Computed values

Within LAK on r²SCAN geometries, an In atom (bonded to 5 O; 3.98 Å from the defect) at an O vacancy holding two H (charge +2; as one H on metal and a hydroxyl; the missing O was bonded to 1 In and 2 Ga; nearest metals Ga at 1.7 Å, In at 2.2 Å, Ga at 2.5 Å, Zn at 3.0 Å and Ga at 3.5 Å) in low-density amorphous InGaZnO4 (5.53 g/cm³) (remark: such values missed their lab check, which had only other elements; a learned potential made the glass; the sign means little, as η is near 1) is found to have a QCC C_Q for In-115 of -202 MHz.